Computed values

With r²SCAN molecular dynamics, we obtain for the recoil ejection of SiCl from the surface of β-Si3N4(0001) with 6.0 NH2 and 6.0 NH per nm², then modified (NH2 replaced by Cl: 0.7 per nm²) (kick along the outward normal to the group SiCl as a whole, which has 3 Si-N bonds to the surface and whose Si lies 2.30 Å below the highest atom, 1.50 nm² cell at 0 K, one trajectory after a recoil of 37.37 eV, the departing fragment being the kicked atoms with any ligands that hung on them, less any that have broken away) a rise of the departing fragment (at 39.71 fs) of 3.53 Å, a rise of the departing fragment (at 46.35 fs) of 4.02 Å, a rise of the departing fragment (at 54.13 fs) of 4.56 Å and a rise of the departing fragment (at 96.87 fs) of 5.04 Å.
Calculations on the recoil ejection of HfCl from the surface of m-HfO₂(1̄11) (bare, then O exchanged for 2 Cl, 0.8/nm²) (kick along the outward normal to the group HfCl as a whole with ligands that it shared with its neighbours, which has 6 Hf-O and 1 Cl-Hf bonds to the surface and whose Hf lies 2.45 Å below the highest atom, 1.31 nm² cell at 0 K, one trajectory after a recoil of 19.76 eV, the departing fragment being the kicked atoms with any ligands that hung on them, less any that have broken away) with r²SCAN molecular dynamics yield a rise of the departing fragment (at 115.48 fs) of 3.56 Å, a rise of the departing fragment (at 136.21 fs) of 4.01 Å, a rise of the departing fragment (at 161.86 fs) of 4.50 Å, a rise of the departing fragment (at 194.52 fs) of 5.04 Å, a rise of the departing fragment (at 226.91 fs) of 5.55 Å and a rise of the departing fragment (at 256.91 fs) of 6.04 Å.